Computed values

r²SCAN+U gives YNiSO₇H₃ (No. 62) a bulk over shear modulus of 1.93, a longitudinal sound speed of 6.04 km/s, a transverse sound speed of 3.34 km/s, a mean sound speed of 3.73 km/s, a Debye temperature of 515 K and a minimum lattice thermal conductivity of 1.5 W/(m K). r²SCAN gives Sc₈As₃PS₃ (No. 166) (remark: metallic, and in good metals electrons carry most of the heat) a bulk over shear modulus of 1.47, a longitudinal sound speed of 6.51 km/s, a transverse sound speed of 3.88 km/s, a mean sound speed of 4.30 km/s, a Debye temperature of 472 K and a minimum lattice thermal conductivity of 1.1 W/(m K). r²SCAN+U predicts that GaNi₂SbO₆ (No. 146) has a bulk over shear modulus of 2.14, a longitudinal sound speed of 7.10 km/s, a transverse sound speed of 3.81 km/s, a mean sound speed of 4.26 km/s, a Debye temperature of 582 K and a minimum lattice thermal conductivity of 1.7 W/(m K). r²SCAN+rVV10 predicts that Cd₃Ba₄Li₂P₆ (No. 63) has a bulk over shear modulus of 1.41, a longitudinal sound speed of 4.53 km/s, a transverse sound speed of 2.74 km/s, a mean sound speed of 3.02 km/s, a Debye temperature of 309 K and a minimum lattice thermal conductivity of 0.65 W/(m K).